formula & symmetry & case & expt. & method & remark & result \\
\hline
ScTaPt4Ga2 & P-6m2, No. 187 & at 6 GPa & - & HSE06 & - & electronic DOS in a window of about ±0.2 eV centered on the Fermi energy 0.337 states/eV per atom \\
In3P2Sb & I4/mmm, No. 139 & - & - & r2SCAN-L & - & electronic DOS in a window of about ±0.2 eV centered on the Fermi energy 0.538 states/eV per atom \\
Hf2Ge & I4/mcm, No. 140 & +3% uniaxial strain along [110], other dimensions held & - & r2SCAN+D3(BJ)+SOC & - & electronic DOS in a window of about ±0.2 eV centered on the Fermi energy 0.379 states/eV per atom; stress along the uniaxial loading direction (positive for tension) 7.256 GPa \\
rock-salt NbC & Fm-3m & +2.25% shear strain between [110] and [001] & - & HISS & doubtful: the differences between the cells may be largely numerical noise or rounding & electronic DOS in a window of about ±0.2 eV centered on the Fermi energy 0.269 states/eV per atom; average electron speed at the Fermi level 10.95 10⁵ m/s \\
IrNi2Cu2Al5 & P4mm, No. 99 & - & - & PBEsol & - & electronic DOS in a window of about ±0.2 eV centered on the Fermi energy 0.274 states/eV per atom \\
Mn5Co & P-62m & +4.5% shear strain between [0001] and [11-20] & - & LDA & - & electronic DOS in a window of about ±0.2 eV centered on the Fermi energy 1.259 states/eV per atom \\
Mo2Al3 & I4/mmm & -2.4% biaxial strain in the (001) plane & - & rSCAN & - & electronic DOS in a window of about ±0.2 eV centered on the Fermi energy 0.545 states/eV per atom \\
D019 Mn3Ga & P63/mmc, No. 194 & at 4 GPa & Mn3Ga (D0_19, P63/mmc) at ambient pressure: ordered moment = 2.4 μB (for Mn) & r2SCAN & not the ground state & electronic DOS in a window of about ±0.2 eV centered on the Fermi energy 0.768 states/eV per atom; spin polarization near the Fermi level -56.04 %; largest local magnetic moment (spin contribution) 3.464 μB \\
GeSSe & P2, No. 3 & - & - & LDA & - & electronic DOS in a window of about ±0.2 eV centered on the Fermi energy 0.141 states/eV per atom; average electron speed at the Fermi level 3.881 10⁵ m/s; Hill shear modulus 16.28 GPa; Young's modulus (Voigt–Reuss–Hill average) 42.39 GPa; polycrystalline Poisson's ratio ν (Hill average) 0.302 \\
Hf2CoNi3Si4 & Cm, No. 8 & - & - & PBEsol & - & electronic DOS in a window of about ±0.2 eV centered on the Fermi energy 0.682 states/eV per atom \\
Sc4ZrAg5 & P4/mmm & - & - & r2SCAN & - & electronic DOS in a window of about ±0.2 eV centered on the Fermi energy 0.882 states/eV per atom \\
Ni2CuSn & P4/mmm, No. 123 & - & - & HSE06 & - & electronic DOS in a window of about ±0.2 eV centered on the Fermi energy 0.313 states/eV per atom; average electron speed at the Fermi level 8.001 10⁵ m/s \\
CaWMnP2 & I-4m2, No. 119 & - & - & PBEsol & - & electronic DOS in a window of about ±0.2 eV centered on the Fermi energy 0.652 states/eV per atom; spin polarization near the Fermi level -1.27 %; largest local magnetic moment (spin contribution) 2.293 μB \\
Rb2RuF6 & P-3m1, No. 164 & on the lattice of Cs2RuF6 & - & r2SCAN & - & electronic DOS in a window of about ±0.2 eV centered on the Fermi energy 0.614 states/eV per atom; spin polarization near the Fermi level -100 %; largest local magnetic moment (spin contribution) 1.335 μB \\
Nb2SnSSe5 & P3m1 & - & - & rev-vdW-DF2 & - & electronic DOS in a window of about ±0.2 eV centered on the Fermi energy 0.549 states/eV per atom \\
Sr6In2O & Fm-3m, No. 225 & - & - & PBEsol & - & electronic DOS in a window of about ±0.2 eV centered on the Fermi energy 1.213 states/eV per atom \\